First-principles data

crystal & symmetry & system & theory & remark & result \\
\hline
4H-carborundum & P6$_{3}$mc & Cr$_{\mathrm{C}}$, substitutional site 2a, coordination number 4 with Si ligands, mean bond length at the site 1.89 Å & DD-RSH-CAM & this method missed its lab check on levels & zero-phonon transition energy for electron capture by the q = +2 defect 2.28 eV; lattice reorganization energy λ (e⁻ capture, initial q = +2) 0.59 eV; average vibrational quantum for electron capture by a centre of charge +2 60 meV; lower bound on the electron–phonon coupling strength (Huang–Rhys S) for electron capture at defect charge +2 9.7; classical nonradiative multiphonon (NMP) barrier for electron capture in charge state +2 1.23 eV; peak photon energy emitted if electron capture by the +2 charge state is radiative 1.70 eV \\
boron nitride & F-43m & Mo$_{\mathrm{B}}$ & r²SCAN with HSE06 band edges & - & ZPL position for hole capture by a center of charge 0 4.02 eV; relaxation energy for hole capture in charge state 0 0.49 eV; mean energy of the phonons coupled to hole capture by a centre of charge 0 110 meV; lower bound on the electron–phonon coupling strength (Huang–Rhys S) for hole capture at defect charge 0 4.4; classical hole capture barrier (q = 0) 6.39 eV; PL band width W(300 K) for hole capture by the 0 state 0.55 eV \\
2H-moly disulfide & - & Y$_{\mathrm{Mo}}$ & r²SCAN+rVV10 with HSE06 band edges & the carriers may be the host's own; this method missed its lab check on levels & zero-phonon transition energy for electron capture by the q = 0 defect 1.31 eV; lattice reorganization energy λ (e⁻ capture, initial q = 0) 0.02 eV; FWHM at 300 K of the luminescence from electron capture by a centre of charge 0 0.07 eV \\